{"formula": "non-crystalline In-Zn oxide of metal composition In:Zn = 1:1", "case": "O atom (neighbours In at 2.14 Å (which has 5 O), In at 2.15 Å (4 O), In at 2.16 Å (4 O); 1.53 Å from the defect) at an O vacancy (charge +2; the missing O was bonded to 4 In; nearest metals In at 1.7 Å, In at 2.5 Å, In at 2.7 Å, In at 2.7 Å and Zn at 3.5 Å)", "xc": "r2SCAN", "remark": "such values missed their lab check; a learned potential made the glass; the structure isn't a minimum in HSE06", "NQCC C_Q for ¹⁷O [MHz]": 5.06, "asymmetry parameter η of the electric field gradient tensor": 0.32}
{"formula": "(10-10)-cut slab of B4 (wurtzite, P63mc) ZnO with 6 cationic layers and vacuum on both sides", "case": "2×1 cell, bare, doped with 2 N for O and 1 O vacancy per 34 Å² cell, dopants in the outermost cation layer", "xc": "one-shot HSE06 on r2SCAN+rVV10 orbitals and geometries", "remark": "not checked against measurements", "N solution energy E_sol (NH3 as source, H2O as by-product) [eV per N]": 2.048}
{"formula": "V_O + F near the interface of a-Al2O3 on a-SiO2", "case": "d_int = 2.6 Å (in a-Al2O3, from interface #1)", "xc": "TASK", "remark": "one site in one model; shallow levels aren't counted; includes a wider rearrangement of the stack", "lowest-formation-energy charge state with the Fermi level at the valence band edge of amorphous Al2O3 [e]": 1, "stable charge state at the CBM of amorphous Al2O3 [e]": -1}
{"formula": "elementary step CH3NH2* + * → CH3NH* + H* on Ni2Al3(10-11) with Al termination", "xc": "rev-vdW-DF2", "remark": "this method missed its lab check", "activation energy from the adsorbed reactant [eV]": 0.81, "E_TS relative to the gas-phase reactant [eV]": -0.50}
{"formula": "In-Ga-Zn oxide (amorphous, 5:1:3 metal atomic ratio)", "case": "O atom (bonded to 4 In; to 3 In without the defect; 3.98 Å from the defect) at an O vacancy holding one H (charge -1; as H on metal; the missing O was bonded to 3 In and 1 Zn; nearest metals In at 1.6 Å, In at 2.0 Å, Zn at 2.1 Å, In at 2.7 Å and In at 3.4 Å)", "xc": "r2SCAN", "remark": "not checked against measurements; a learned potential made the glass; it may ionize in a larger cell; metals trap two of the electrons, and in HSE06 such forms are almost never as stable as charge +1; without the cell's charged background, about 0.2 eV higher per unit of positive charge; with the core hole its sign may differ", "initial-state O 1s core-level binding energy shift relative to the O average in the defect-free film [eV]": 0.12, "O 1s BE shift (initial state only, same atom, defective minus pristine) [eV]": 0.13}
{"formula": "non-crystalline Ga-Zn oxide of metal composition Ga:Zn = 1:1", "case": "Zn atom (bonded to 4 O; 2.93 Å from the defect) at an O vacancy holding one H (charge -1; as H on metal; the missing O was bonded to 2 Ga and 1 Zn; nearest metals Ga at 1.2 Å, Ga at 1.7 Å, Zn at 2.7 Å, Ga at 3.5 Å and Zn at 3.6 Å)", "xc": "r2SCAN", "remark": "not checked against measurements; a learned potential made the glass; metals trap two of the electrons; without the cell's charged background, about 0.2 eV higher per unit of positive charge; with the core hole its sign may differ", "initial-state Zn 1s core-level binding energy shift relative to the Zn average in the defect-free film [eV]": -0.32, "Zn 1s BE shift (initial state only, same atom, defective minus pristine) [eV]": -0.14}
{"formula": "Al(hfac) adsorbed on Al/Cu-terminated η2-CuAl(001) (axes b < c < a)", "case": "hfac: hexafluoroacetylacetonate", "xc": "optB88-vdW//rev-vdW-DF2", "remark": "the same calculation in rev-vdW-DF2 missed its lab check", "ΔE_f (vs. Al(s), H2O(g), CH4(g), HF(g), H2(g)) [eV]": 5.82}
{"formula": "(-111)-oriented monoclinic HfO2 after surface hydroxylation (2.3 × 10¹⁴ terminal and 2.3 × 10¹⁴ bridging OH groups/cm²)", "case": "C atom (in C4H11O3Si; bonded to 2 H, O and C; one of 2 alike) of the adsorbed product of the step O-Si(OEt)3* + H2O → O-Si(OH)(OEt)2* + EtOH (earlier: Si(OEt)4 binds at O-H and loses OEt as EtOH), areal coverage of 0.76 per square nanometer", "xc": "r2SCAN on r2SCAN+rVV10 geometries", "remark": "the product may have lower forms", "ground-state Bader charge of C [e]": 0.46, "net Bader charge of the core-ionized carbon atom, core-hole charge included [e]": -0.58, "core-hole-induced increase in the adsorbate's Bader electron count (overestimates CT)": 0.15, "peak-to-peak variation of the initial-state carbon 1s shift among like atoms [eV]": 0.27}
{"formula": "diamond-cubic Ge", "sg": "Fd-3m", "case": "Si on Ge's site next to interstitial H, at the measured lattice, charge 0, spin 1/2, about C3v symmetry, nucleus: Ge with 4 Ge at 2.44 to 2.45 Å, 7.66 Å from the atom with the most spin, mean of 3 alike", "xc": "HSE06", "remark": "this charge is never the stable one; probably depends on the cell's size", "N↑ − N↓ in the atom's Voronoi cell [electrons]": 0.008, "N_s↑ − N_s↓ in the atom's PAW sphere [electrons]": 0.002, "p-orbital spin population in the atom's PAW sphere [electrons]": 0.002}
{"formula": "reaction WH2Cp2(g) + 4 CH3OH(g) → W(s) + 5 C2H4(g) + 4 HCHO(g)", "xc": "r2SCAN+rVV10//rev-vdW-DF2", "remark": "this method missed its lab check, putting depositions too far uphill", "reaction energy (electronic) [eV]": 4.80, "Δ_rG at 200 °C, p_i = 1 bar for every gas [eV]": 1.15, "Δ_rG at 300 °C, p_i = 1 bar for every gas [eV]": 0.49, "Δ_rG at 400 °C, p_i = 1 bar for every gas [eV]": -0.17}
{"formula": "SiI4 adsorbed on the Si/Ti-terminated Ti5Si3(0001) surface", "xc": "r2SCAN+rVV10//rev-vdW-DF2", "remark": "the same calculation in rev-vdW-DF2 missed its lab check on binding energies; run without spin, with rev-vdW-DF2's change with spin added; the program warned about an electronic state; some starts fell apart, so it may be short-lived", "free energy of adsorption with harmonic vibrational contributions at 200 °C and 10 Pa [eV]": -0.88, "free energy of adsorption with harmonic vibrational contributions at 300 °C and 10 Pa [eV]": -0.62, "free energy of adsorption with harmonic vibrational contributions at 400 °C and 10 Pa [eV]": -0.37}
{"formula": "InGaZnO4", "sg": "P2/m", "case": "Sn on In's site next to W on In's site, with its cations ordered, on the In site with 6 O neighbours at a mean 2.19 Å and the In site with 6 O neighbours at a mean 2.19 Å, net spin 1 μB at charge +3 and 2 μB at charge +2, in a metastable form at charge +2", "xc": "r2SCAN", "remark": "the pair isn't bound at some charges; from an extrapolated curve; such barriers missed their lab check, and real ones can be far lower", "classical e⁻ capture barrier (CCD curve crossing, q_initial = +3) [eV]": 0.11, "Marcus barrier height for electron trapping at the defect with charge +3 [eV]": 0.11, "hole capture barrier from Marcus theory (initial charge state +2) [eV]": 0.16}
{"formula": "In-Ga-Zn oxide (amorphous, 1:4:1 metal atomic ratio)", "case": "O atom (bonded to 3 Ga; 2.85 Å from the defect) at an O vacancy holding one H (charge -1; as H on metal; the missing O was bonded to 2 Ga and 1 Zn; nearest metals Ga at 1.3 Å, Ga at 1.7 Å, Zn at 2.1 Å, Ga at 3.0 Å and Ga at 3.5 Å)", "xc": "r2SCAN", "remark": "such values missed their lab check; a learned potential made the glass; metals trap two of the electrons, and in HSE06 such forms are almost never as stable as charge +1", "NQCC C_Q for ¹⁷O [MHz]": 6.27, "asymmetry parameter η of the electric field gradient tensor": 0.11}
{"formula": "layered hexagonal (held flat) BeO with Zn on 25% of the cation sites", "case": "stress-free, one quasi-random Be36Zn12O48 cell", "xc": "PBEsol", "remark": "not checked against measurements", "cell length a [angstrom]": 2.854, "unit-cell parameter c [angstrom]": 4.964}
{"formula": "non-crystalline In-Ga oxide of metal composition In:Ga = 1:5", "case": "In atom (bonded to 5 O; 3.72 Å from the defect) at an O vacancy holding one H (charge +1; as H on metal; the missing O was bonded to 3 Ga; nearest metals Ga at 2.0 Å, Ga at 2.1 Å, Ga at 2.2 Å, In at 3.5 Å and In at 3.7 Å)", "xc": "LAK on r2SCAN geometries", "remark": "such values missed their lab check, which had only other elements; a learned potential made the glass", "¹¹⁵In quadrupolar coupling constant C_Q [MHz]": -290}
{"formula": "hexagonal lanthanum oxide", "sg": "P-3m1", "case": "cobalt incorporated on the lanthanum sublattice (CoLa), charge -1, spin 3/2, about C3v symmetry, nucleus: Co with 4 O at 2.00 to 2.08 Å, part of the defect and with the most spin", "xc": "r2SCAN on HSE06 geometries", "remark": "transition-metal guests' couplings missed their lab check; the orbital term is left out, and may be large; in a test radical the isotropic part was over 25% off the all-electron value", "isotropic hyperfine coupling constant of ⁵⁹Co [MHz]": -91.4, "⁵⁹Co dipolar hyperfine term A_dip (A_∥ = A_iso + 2A_dip) [MHz]": -47.9}
{"formula": "iridium oxide (IrO2)", "sg": "P42/mnm", "case": "Zn in solid solution, element-rich limits at μ_i = μ_i(pure element) or where a vacancy formation energy reaches zero, other compounds neglected", "xc": "RPBE on r2SCAN geometries", "remark": "not checked against measurements; this route is in doubt", "activation energy for interstitial diffusion at equilibrium under Ir-rich conditions, referenced to the most stable site [eV]": 3.58, "activation energy for interstitial diffusion at equilibrium under O-rich conditions, referenced to the most stable site [eV]": 5.40}
{"formula": "gas-phase proton-transfer reaction SiH2Cl2 + HBr → SiH2BrCl + HCl", "xc": "PW6B95-D3(BJ)//ωB97X-D3(BJ)", "H(products) − H(reactants) at 298 K [kJ/mol]": 4.9}
{"formula": "uncovered (111) face of platinum", "case": "Mo atom (in Cl3MoO; bonded to O and 3 Cl, and to Pt of the surface) of the adsorbed product of the step MoOCl4 → MoOCl3* + Cl*, areal coverage of 0.94 per square nanometer", "xc": "RPBE ΔSCF on r2SCAN+rVV10 geometries", "remark": "not checked against measurements; the program warned about the relaxation's electronic state; the product may have lower forms; about the mean of a spin-split line; less sure for a transition metal in a compound", "vacuum-referenced Mo 3d5/2 BE shift (WF of the adsorbate-free surface added) from Mo coordinated to O and 4 Cl in MoOCl4 vapor [eV]": -4.82}
{"formula": "C2H5 adsorbed on Ru(0001) precovered with 1.3 dmpd per nm²", "case": "1.59 nm² cell, dmpd: 2,4-dimethylpentadienyl", "xc": "rev-vdW-DF2", "remark": "this method missed its lab check on clean surfaces; the clean surface's cell may differ in width", "weakening of adsorption relative to the clean surface (positive if weaker) [eV]": 0.17}
{"formula": "the gas-phase dissociative electron attachment e⁻ + BMe3(PMe3) → BMe2(PMe3) + CH3⁻", "xc": "CCSD(T)//ωB97X-D3(BJ)", "remark": "not checked against measurements", "minimum energy thermochemically required for the reaction at 0 K [eV]": 3.58}
{"formula": "isolated slab with 6 metal-atom layers built from bulk ferroelectric Pca21 ZrO2 in the (111) orientation", "case": "polar axis c, with 1 × (OH⁻ added on the positive face and H⁺ added on the negative face), doped with 1 Al for Zr and 1 interstitial H per 46 Å² cell, dopants in the outermost cation layer at the polarization's negative face", "xc": "one-shot HSE06 on r2SCAN+rVV10 orbitals and geometries", "remark": "the same calculation in r2SCAN+rVV10 missed its lab check; includes a lasting rearrangement of the host", "Al segregation energy ΔE_seg (mid-film reference, negative when energetically preferred) [eV per Al]": -1.240}
{"formula": "w-aluminum nitride", "case": "nitrogen vacancy neighboring hafnium incorporated on the aluminum sublattice (VN–HfAl), lowest formation energy configuration for each q", "xc": "DD-r2SCAN", "remark": "not checked against measurements", "defect relaxation volume for q = 0 [Å^3]": 5.9, "strain derivative of the formation energy in charge state 0 under tensile biaxial strain in the (001) plane [meV/%]": -156, "strain derivative of the defect formation energy for uniaxial stress along [100] (tensile strain positive), charge state 0, minimum over defect orientations [meV/%]": -97, "rate of change of the formation energy with uniaxial-stress tensile strain along [100], q = 0, highest value over orientations [meV/%]": -35}
{"formula": "adsorbed Al(N(CH3)2)Cl on RuAl(110) with mixed Al/Ru termination", "xc": "RPBE//rev-vdW-DF2", "remark": "the same calculation in rev-vdW-DF2 missed its lab check", "ΔE_f (vs. Al(s), CH4(g), NH3(g), HCl(g), H2(g)) [eV]": -0.17}